Au<sub>2</sub>In<sub>3</sub>P<sub>5</sub> (space group P4/mmm), on the lattice of In3Ga2P5 by PBEsol -> DOS near E<sub>F</sub> (about ±0.2 eV) 0.475 states/eV per atom
CdZn3Se2Te2 (space group R3m) by DD-r2SCANH -> theoretical energy gap 1.74 eV
HgGe<sub>3</sub>C<sub>2</sub> (space group P3m1) by SCAN (remark: doubtful: it includes the strain energy of another functional's geometry) -> ΔE<sub>f</sub> 0.98 eV/atom
Au<sub>2</sub>Ca<sub>2</sub>AsSb (space group P3m1) by PBEsol -> mean atomic volume 22.7 Å3/atom
GaFe<sub>5</sub>Ti<sub>4</sub> (space group P4/mmm) by r2SCAN -> theoretical energy gap 0.00 eV
Os<sub>2</sub>BC<sub>3</sub> (space group Fmm2) by r2SCAN -> bulk modulus B<sub>0</sub> 251 GPa
Pd<sub>2</sub>USi<sub>2</sub> (space group I4/mmm) by PBEsol -> ΔE<sub>f</sub> -0.63 eV/atom
InCuGd (space group P-62m) by PBEsol+SOC -> DOS near E<sub>F</sub> (about ±0.2 eV) 0.560 states/eV per atom, highest spin moment of any atom 6.783 μB, maximum absolute m<sub>orb</sub> over all atomic sites 0.057 μB